Simulation summary

At the HSE06 level, the Cu_Ni^{0} defect in NiCuAl3 [R3m] (35-atom host supercell, chemical potentials taken from the elemental phases) (remark: doubtful: it includes the strain energy of another functional's geometry) shows a defect formation energy of 0.74 eV.
According to optB88-vdW, RbK5AsBi [P-6m2] (remark: doubtful: it includes the strain energy of another functional's geometry) has a ΔE_mix vs. P-6m2 K6AsBi and P-6m2 Rb6AsBi of 17.6 meV atom⁻¹.
According to LDA, BeCdHgS3 [P3m1] has a hole conductivity effective mass (directional harmonic mean) of 0.285 m0.
At the HSE06 level, the Ti_Rh defect in Mg2RhBiO6 [R3] (substitution level 1/4) (remark: doubtful: it includes the strain energy of another functional's geometry) shows an energy of substitution of -6.40 eV.
At the HSE06 level, the N_S defect (4-fold site) in BaCo2S3 [Cmcm] (substitution level 1/12) (remark: doubtful: the run may have ended in a false, metastable or unconverged electronic or spin state) shows a DOS within ~0.4 eV of EF of 0.030 states/eV per atom and a spin polarisation of the electronic states near the Fermi level of -36.05 %.
According to r2SCAN, HfSnS2 [R-3m] has a mean atomic volume of 23.8 A^3/atom.
According to r2SCAN, copper(II) tantalate [Imm2] has a maximum local spin moment of 0.665 Bohr magnetons.
At the PBEsol level, SnGe7 [Pm] shows a DOS within ~0.4 eV of EF of 0.077 states/eV per atom.
At the SevenNet-0 (machine-learned potential) level, RbLiRuF6 [P312] shows an incompressibility of 27 GPa.
At the PET-OMat-S (machine-learned potential) level, Co3NiMn4 [Im-3m] shows an incompressibility of 163 GPa.
According to PBEsol, Ta3Nb4Co6 [R-3m] has a lattice parameter along the a axis of 4.922 Å, a c lattice constant of 25.74 Å, a mass density of 11.70 g/cc, a mean nearest-neighbour distance of 2.514 Å and a minimum nearest-neighbour distance of 2.403 Å.
According to HSE06, the V_Te^{0} defect (site 2 of 2) in Cd6SSe3Te2 [Cm] (24-atom host supercell, chemical potentials taken from the elemental phases) (remark: doubtful: it includes the strain energy of another functional's geometry) has a defect formation energy of 2.72 eV.
According to r2SCAN+D3(BJ)-ATM+SOC, the Ga_Al^{0} defect (next to 4 As) in Ga5Al2As6Sb [Cm] (42-atom host supercell, chemical potentials taken from the elemental phases) (remark: doubtful: it includes the strain energy of another functional's geometry) has a defect formation energy of 0.33 eV.
At the HSE06 level, A15 trichromium silicide shows a DOS within ~0.4 eV of EF of 0.473 states/eV per atom.
At the r2SCAN level, a (110)-oriented surface of Fe2Al [I4_1/amd] (3.8 Å thick film) (remark: doubtful) shows a spin polarisation of the electronic states near the Fermi level of -24.28 %.
At the PBEsol level, the Co_Cr defect in MoCr2 [Fd-3m] (substitution level 1/16) shows an energy of substitution of -0.27 eV.
According to HSE06, Sr2RuH6 [Fm-3m] has a calculated energy band gap of 3.65 eV.
According to HSEsol, a (100)-oriented surface of LaMnFeSi2 [I-4m2] (5.9 Å thick film) has a calculated energy band gap of 0.00 eV.
At the HISS level, BaNbRhO6 [P312] shows a maximum local spin moment of 1.214 Bohr magnetons.
According to r2SCAN+D3(BJ), Ta5CdSe12 [Cm] (middle dopant pair) (remark: doubtful: it includes the strain energy of another functional's geometry) has a pair binding energy (negative = bound) of -0.271 eV.
According to r2SCAN, Ga2GeO5 [C2/c] has a mass density of 5.497 g/cc, a mean nearest-neighbour distance of 1.817 Å, a lattice parameter along the a axis of 10.53 Å, a b-axis lattice constant of 9.929 Å, a c lattice constant of 10.13 Å and a conventional-cell β of 91.93 °. Experimentally, Ga2GeO5 (Pnnm) has a density of 4.98 g/cm³.
According to PET-OMAD-S (machine-learned potential), a (0001)-oriented surface of hexagonal potassium bismuthide [P6_3/mmc] (5.4 Å thick film) has a surface formation energy of 0.17 J/m^2.
According to PBEsol, LaAg3In2 [P63/mmc] (remark: without LO-TO splitting) has a highest Γ-point phonon frequency of 137 cm^-1.
At the HSE06 level, Pt substituting for Pd (site 2 of 4) in HfPd9Zn2 [P4/mmm] (1 in 36) (remark: doubtful: it includes the strain energy of another functional's geometry) shows an energy of substitution of 0.01 eV.